Calculated properties

TiV<sub>2</sub>O<sub>7</sub> (Pa-3)
functional: r2SCAN, from the elastic constants
longitudinal sound speed of a polycrystal: 6.59 km/s
shear sound speed of a polycrystal: 3.75 km/s
Debye temperature from the elastic constants: 493 K

MnGa<sub>3</sub> (P4<sub>2</sub>/mnm)
functional: r²SCAN
volume: 16.6 Å³ per atom

Ni<sub>12</sub>Pd<sub>4</sub>B (Im-3m)
functional: r²SCAN
computed band gap: 0.00 eV

Hf<sub>6</sub>IrGa<sub>2</sub> (Cmcm), neutral vacancy on the Ga sublattice (VGa), Ga-rich chemical potentials
functional: r²SCAN
formation energy: 3.08 eV

Zn<sub>9</sub>B<sub>2</sub>N<sub>8</sub> (P2<sub>1</sub>3)
functional: r²SCAN
computed least direct gap: 0.88 eV

Yb<sub>2</sub>CrO<sub>6</sub> (C2/c)
functional: r²SCAN
density: 7.73 g/cm³
energy above competing phases: 20 meV/atom
cohesive energy: 5.46 eV/atom

Ce<sub>2</sub>ZrO<sub>6</sub> (C2/c)
functional: r²SCAN
shear modulus: 43 GPa
Young's modulus: 117 GPa

LaPt<sub>3</sub>Be<sub>2</sub> (Cmmm)
functional: r²SCAN
density: 12.56 g/cm³
energy above competing phases: 170 meV/atom
cohesive energy: 5.61 eV/atom
states at Fermi level: 0.39 per eV per atom

PuS<sub>2</sub> (0001) surface (P-3m1)
functional: r2SCAN+rVV10
work function: 6.10 eV

ordered Ba<sub>0.75</sub>Sr<sub>0.25</sub>O<sub>2</sub> (Cmmm)
functional: r2SCAN+rVV10
shear modulus: 43 GPa
Young's modulus: 111 GPa

TaMo5HTe8 (P31)
functional: r²SCAN
volume: 25.0 Å³ per atom

MgCu2SiTe4 (Pmn21, orthorhombic)
functional: r2SCAN+rVV10
net magnetic moment: 0.00 μB per atom